CCSD(T)//PBE0-D3(BJ) gives the gas-phase reaction TiCl3(acac) → TiCl2(acac) + Cl (acac: acetylacetonato) a bond strength as the dissociation enthalpy at T = 298 K of 298.4 kJ/mol.
DFT (PBEsol) predicts that an arsenic-for-germanium substitution in rutile GeO2 in P42/mnm (net charge +1 e) has a smallest eigenvalue of the on-site force-constant matrix of As of 26.0 eV/Å², an intermediate principal on-site spring constant k_mid of arsenic of 29.0 eV/Å² and a maximum principal value of the onsite force-constant tensor Φ_ii of the arsenic atom of 41.1 eV/Å².
hybrid DFT (HSE06) predicts that freestanding monolayer h-BN with Au substituted at the N site (remark: such sites, shapes and spins missed their lab check) has a M_tot (spin only, q = +2) of 0.0 Bohr magnetons, a distance from Au to the nearest B atom, charge state q = +2 of 2.15 Å, a q_Bader(Au), charge state +2 of -0.31 e, a M_tot (spin only, q = +1) of 1 Bohr magnetons, a distance from Au to the nearest B atom, charge state q = +1 of 2.15 Å and a q_Bader(Au), charge state +1 of -0.61 e.
ωB97X-D3(BJ) gives gaseous YCp⁻ (doublet, anion of: (cyclopentadienyl)yttrium) a shortest Y–C bond length (central atom to ligand) of 2.562 Å and a longest Y–C distance from the central atom to a ligand of 2.677 Å.
r2SCAN ΔSCF on r2SCAN+rVV10 geometries gives a C atom (bonded to 2 C and O, and to N of the surface) of intact adsorbed acetylacetone (enol) on clean (0001) surface of β-Si3N4 (0.67 nm⁻² coverage) (remark: not checked against measurements; the surface is metastable, as it has a lower form; at best metastable, as a reacted form is lower) a C 1s binding energy shift vs. gas-phase acetylacetone (reference C bonded to O and 2 C, bond lengths to non-H atoms 1.31, 1.38 and 1.49 Å) of 0.94 eV, an initial-state part of the C 1s shift (relative to C bonded to O and 2 C in gaseous Hacac, 1.31, 1.38 and 1.49 Å from its heavy neighbours) of 2.25 eV and a final-state (screening) part of the C 1s shift (relative to C bonded to O and 2 C in gaseous Hacac, 1.31, 1.38 and 1.49 Å from its heavy neighbours) of -1.31 eV.
harmonic transition-state theory on rev-vdW-DF2 gives the H-transfer step from adsorbed CH2CHCH2 to the Ir(211) surface, CH2CHCH2* → CH2CCH2* + H* (remark: this method missed its lab check on barriers) a log10(k_f/s⁻¹) at 200 °C of 6.2, a log10(k_f/s⁻¹) at 300 °C of 7.2, a log10(k_f/s⁻¹) at 400 °C of 8.0 and a log₁₀(k_−1/s⁻¹), reverse step, per site with θ = 1 for each reacting adsorbate, T = 300 °C of 7.9.
LAK on r2SCAN geometries gives an In atom (bonded to 6 O; 2.71 Å from the defect) at an O vacancy holding one H (charge -1; as H on metal; the missing O was bonded to 1 In and 2 Ga; nearest metals Ga at 1.7 Å, Ga at 1.9 Å, In at 2.0 Å, In at 3.2 Å and Ga at 3.2 Å) in amorphous indium-gallium oxide (3:1 In:Ga) (remark: such values missed their lab check, which had only other elements; a learned potential made the glass; it may ionize in a larger cell; metals trap two of the electrons, and in HSE06 such forms are almost never as stable as charge +1) a quadrupole coupling constant C_Q of ¹¹⁵In of -199 MHz.
LAK on r2SCAN geometries gives an O atom (bonded to 1 In, 1 Ga and 1 Zn at 1.80 to 2.13 Å) in amorphous In-Ga-Zn-O (In:Ga:Zn = 4:1:1) (quenched, defect-free, sample ID 1) (remark: such values missed their lab check; a learned potential made the glass) a ¹⁷O quadrupole coupling C_Q (eQV_zz/h) of 4.34 MHz.